Computed values

When RuCu in P4mm, tetragonal is calculated with r2SCAN meta-GGA, the DOS near E_F (about ±0.2 eV) is 0.911 states/eV per atom, the polarization-averaged intraband plasma energy is 5.452 eV, the in-plane Drude plasma frequency is 6.322 eV, the ħω_p,c is 3.043 eV, the (ρλ)_avg over directions is 6.936 10⁻¹⁶ Ω m² and the bulk resistivity × MFP, basal plane is 5.231 10⁻¹⁶ Ω m².

When KNbO2 in R3m is calculated with DFT-LDA, the m_h* (harmonic average over directions) is 0.503 m_e.

We ran PET-OMAD-S (machine-learned potential) on KNa2Au3SbP in R3m, rhombohedral and found that its frequency of the lowest Γ-point optical mode (negative values denote imaginary frequencies) is 44.12 1/cm.

We ran HISS on La2Ag2Al in Immm, orthorhombic and found that its DOS near E_F (about ±0.2 eV) is 0.690 states/eV per atom.

We ran r2SCAN meta-GGA on MgCd3Zn2Se6 in P3m1 (+0.8% biaxial strain in the (11-20) plane) (remark: without LO-TO splitting) and found that its highest-frequency Γ mode without LO–TO splitting is 308 1/cm.

We ran r2SCAN+D3(BJ) on Ruddlesden-Popper K3Zn2F7 and found that its calculated direct band gap is 6.323 eV.

When ordered In0.4Ga0.4Al0.2Sb in I-4m2, tetragonal is calculated with PET-OMAD-S (machine-learned potential), the compression modulus is 44 GPa.

When Ca4SnPbTe6 in C2/m, monoclinic is calculated with DFT (PBEsol), the compression modulus is 42 GPa.

When NaICl2 in R-3m, rhombohedral is calculated with r2SCAN meta-GGA, the atomic volume is 31.0 Å3/atom.

When Hf3AgCu2 in P4/mmm, tetragonal is calculated with SevenNet-l3i5 (machine-learned potential) (remark: without LO-TO splitting), the highest-frequency Γ mode without LO–TO splitting is 138 1/cm.

We ran DFT (PBEsol) on LiMgAgTe2 in I-4m2, tetragonal and found that its atomic volume is 26.8 Å3/atom.

When ordered PbS0.25Se0.5Te0.25 in P2/m, monoclinic (biaxial ε_∥ = -1.6%, (001) plane) is calculated with PET-OMat-S (machine-learned potential), the frequency of the lowest Γ-point optical mode (negative values denote imaginary frequencies) is -49.65 1/cm.

We ran rVV10 on Hf4NiAl in I422, tetragonal and found that its atomic volume is 19.3 Å3/atom.

When Ba3In2As3P in C2, monoclinic is calculated with DFT (PBEsol) (remark: doubtful), the total (electronic + ionic) dielectric constant is 21.5.

We ran HISS+SOC on cubic BaZrO3 in Pm-3m and found that its calculated direct band gap is 5.731 eV. In experiments on it, the smallest direct gap is 5.3 eV (cubic perovskite, Gamma-Gamma).

When ordered In0.5Ga0.5YN2 in R3m, rhombohedral (+3.6% uniaxial deformation along [11-20]) is calculated with r2SCAN meta-GGA, the frequency of the lowest Γ-point optical mode (negative values denote imaginary frequencies) is 34.08 1/cm.